Calculated properties

CHGNet 0.3.0 (machine-learned potential) gives Cd3ZnS4 in P-43m (on the lattice of Cd3ZnSe4) a speed of sound (longitudinal, polycrystalline) of 3.725 km s⁻¹, a transverse sound velocity vt of the polycrystalline aggregate of 1.861 km s⁻¹ and a θD from the mean sound velocity of 204.2 K.
vdW-DF predicts that Li2TaSbO6 in R3 (remark: doubtful) has an orientationally averaged effective hole mass (harmonic average) of 2.381 m0.
DFT (r2SCAN) gives monoclinic In4Ag6AuNi in Cm, #8 (biaxially strained by +2% in the (010) plane, cell otherwise fixed) a ⟨dNN⟩ of 2.841 Å, a minimum distance from In to its nearest neighbors of 2.763 Å and a longest In–neighbour distance in the first coordination sphere of 3.382 Å.
WC predicts that K2Li2TeSe3 in P3m1 (at 0.5 GPa) has a mean atomic volume of 27.4 Å³/atom.
DFT (PBEsol) predicts that RuRh in C2/m (remark: doubtful: it includes the strain energy of another functional's geometry) has a formation energy from the elements of 0.06 eV atom⁻¹.
PW91 predicts that Sb in Im-3m has a mean density of states in a window of roughly ±0.2 eV centred on EF of 0.606 states/eV per atom and an average electron speed at the Fermi level of 14.46 10⁵ m/s.
DFT-LDA predicts that rhombohedral Cu3AgPt in R3m, #160 has a mean density of states in a window of roughly ±0.2 eV centred on EF of 0.316 states/eV per atom.
GW (G0W0 from LDA) gives cubic tin(IV) bromide (SnBr4) in P-43m, #215 a calculated minimum direct band gap of 3.934 eV.
DFT (PBE) gives tetragonal NiMoZrSi2 in I-4m2, #119 a mean atomic volume of 15.4 Å³/atom.
PBE+D3(BJ) predicts that trigonal ReMoS3Se in P3m1, #156 (+1% isotropic strain within the (0001) plane) has a lattice parameter a of 3.167 Å, a c of 12.25 Å, a density of 7.141 g/cm3, a ⟨dNN⟩ of 2.420 Å, a minimum distance from Mo to its nearest neighbors of 2.404 Å and a longest Mo–neighbour distance in the first coordination sphere of 2.407 Å.
DFT (PBEsol) gives In2GaAlO6 in Cm an effective mass of electrons of 0.23 m0.
DFT (PBEsol) gives rhombohedral InCo3O6 in R3, #146 (in the Ti3InO6 lattice) a ⟨dNN⟩ of 1.948 Å and an average Co-site bond length (6 nearest neighbors) of 2.036 Å.
PBE+U predicts that tetragonal EuGe2P2 in P42mc, #105 has a formation energy from the elements of -0.47 eV atom⁻¹.
LDA+SOC predicts that B2 TiNi in Pm-3m, #221 has a mean density of states in a window of roughly ±0.2 eV centred on EF of 1.376 states/eV per atom and an average electron speed at the Fermi level of 3.447 10⁵ m/s.
DFT (r2SCAN) predicts that WMoN2 in P3m1 has a lowest optical phonon frequency at Γ (imaginary shown as negative) of 99.09 cm⁻¹.
DFT (PBEsol) predicts that trigonal AlSrGeH in P3m1, #156 has a formation energy from the elements of -0.55 eV atom⁻¹.